Calculated properties

Within AM05, Ta_Y in RuY3Mg7 [No. 194] (1 in 12) (remark: doubtful: it includes the strain energy of another functional's geometry) is found to have a substitution energy of 1.95 eV.
Si_Al in AlGaS2Se [No. 8] (1 in 6) was studied in r2SCAN, where its calculated widest gap near the Fermi level equals 1.581 eV and its calculated gap between filled and empty levels equals 0.000 eV.
Within r2SCAN+SOC, Ag_Mo (11-fold site) in Al4Mo [No. 8] (1 in 6) is found to have a density of states within about 0.4 eV of the Fermi level of 0.237 states/eV per atom.
Hg3Eu [No. 194] was studied in PBEsol (remark: not the ground state), where its net moment equals 1.77 μB per atom.
the (100) BiCa4Te2Br surface [No. 139] (12.5 Å film) was studied in HSE06, where its electron affinity equals 2.48 eV.
Within r2SCAN0, Hg2CdMgS4 [No. 121] is found to have a volume of 24.6 Å³ per atom.
Neutral V_Zn (10-fold site) in Zn3Ag9Sr [No. 12] (26-atom cell) was studied in HSE03, where its density of states within about 0.4 eV of the Fermi level equals 0.298 states/eV per atom.
Experiment gives GaS (β) a band gap of 2.5 eV (indirect). GaS [No. 58] was studied in DD-RSH-CAM, where its calculated widest gap near the Fermi level equals 2.963 eV and its calculated gap between filled and empty levels equals 2.963 eV.
the (010) GaAu2Mg3Ca2 surface [No. 8] (10.9 Å film) was studied in SOGGA (remark: doubtful), where its density of states within about 0.2 eV of the Fermi level equals 0.569 states/eV per atom.
Neutral Sc_Bi in BiSc4Se3 [No. 47] (32-atom cell, from the pure elements) was studied in LDA (remark: doubtful: it includes the strain energy of another functional's geometry), where its defect formation energy equals 3.40 eV.
A film with its surfaces parallel to the (110) planes of Al2SbBi (about 9 Å thick, with As for the outermost Bi) was studied in PBEsol, where its ionization potential equals 4.87 eV.
SiSn [No. 164] was studied in LDA, where its calculated smallest direct gap equals 0.183 eV.
The (10-10) surface of MgLaPd [P-62m] (19.8 Å film) was studied in HISS, where its density of states within about 0.2 eV of the Fermi level equals 0.677 states/eV per atom.
Within BEEF-vdW, PtRu [No. 129] (remark: doubtful: it includes the strain energy of another functional's geometry) is found to have an energy of formation of -0.01 eV per atom.
Within HSE06, S_N in SnLa2CaN [No. 10] (1 in 6) is found to have a density of states within about 0.4 eV of the Fermi level of 0.429 states/eV per atom.
Within DSH, Pb substituting for Ga (site 2 of 2) in InGaSe2 [Pmm2] (1 in 8) (remark: doubtful) is found to have a net spin moment of the cell of 0.000 μB and a largest spin moment on one atom of 0.000 μB.
Within r2SCAN+SOC, Ti2AgAl3 [R-3m] is found to have a density of states within about 0.4 eV of the Fermi level of 0.535 states/eV per atom and a largest orbital moment on one atom, in size of 0.007 μB.
Within HSEsol, the (100) BiCuSF2 surface [No. 63] (7.7 Å film) is found to have an electron affinity of 3.15 eV.
the (001) NiIrMo2Ge2 surface [No. 115] (12.6 Å film) was studied in HSE06, where its density of states within about 0.2 eV of the Fermi level equals 0.357 states/eV per atom, its spin polarisation near the Fermi level equals 1.56 % and its largest spin moment on one atom equals 1.200 μB.
Neutral H_i in Fe2YLaCGe2 [No. 8] (28-atom cell, from the pure elements) was studied in MACE-MPA-0 (machine-learned potential), where its defect formation energy equals -0.33 eV.
Neutral Ag_Pd (next to 2 Ag and 10 Pd) in AgPd3 [No. 65] (32-atom cell) was studied in HSE06, where its density of states within about 0.4 eV of the Fermi level equals 0.671 states/eV per atom.
Within r2SCAN+rVV10, AlMnCrTi [No. 216] (remark: doubtful: it includes the strain energy of another functional's geometry) is found to have an energy of formation of -0.21 eV per atom.
Cr_V in Ru2VSi [No. 123] (1 in 8) was studied in r2SCAN (remark: doubtful: two programs disagree under PBEsol), where its net spin moment of the cell equals 8.387 μB.
Within PBEsol, HgZn2MgSe2Te2 [No. 6] is found to have a hole mass (harmonic mean over directions) of 0.160 m_e, a shear modulus (Hill average) of 18.25 GPa, a Young's modulus (Hill average) of 48.64 GPa, a highest zone-centre vibration of the computed cell of 283.3 cm⁻¹, an energy of mixing from Zn3HgSe2Te2 and Mg3HgSe2Te2 in the Amm2 structure of 9.257 meV/atom and a Poisson's ratio (Hill average) of 0.333.
Within r2SCAN, neutral Ti_Zr in Ti2ZrGeO8 [No. 21] (72-atom cell, from the pure elements) (remark: doubtful: two programs disagree under PBEsol) is found to have a defect formation energy of 0.82 eV.
Neutral Sn_Pd in SnPdPt6 [No. 123] (32-atom cell) was studied in r2SCAN, where its density of states within about 0.4 eV of the Fermi level equals 0.892 states/eV per atom.
Within PBEsol+DMFT, Re_Mn in AlAu2Mn [No. 123] (1 in 8) (remark: not the ground state) is found to have a largest lasting moment of a d shell in the paramagnet of 3.757 μB and a largest instantaneous moment of a d shell of 3.858 μB.
Ir_Ta in alpha-Ta2C [No. 164] (16.7% Ir) was studied in N12, where its density of states within about 0.4 eV of the Fermi level equals 0.444 states/eV per atom.
Sr3Al2SnO9 [P-3m1] was studied in PBEsol, where its shear modulus (Hill average) equals 86.32 GPa, its Young's modulus (Hill average) equals 219.2 GPa, its elastic constant C11 equals 272.0 GPa, its elastic constant C12 equals 100.6 GPa, its elastic constant C13 equals 103.7 GPa and its elastic constant C33 equals 265.8 GPa.
Nb2Ta2SrO6 [No. 123] was studied in HSE06, where its density of states within about 0.4 eV of the Fermi level equals 0.142 states/eV per atom.
the (100) Cu9Ag surface [No. 12] (12.1 Å film) was studied in r2SCAN, where its work function equals 4.29 eV.
Within PBEsol, a vanadium-on-antimony substitution in Cu3SbSe4 [No. 121] (1 in 4) is found to have a substitution energy of -0.92 eV.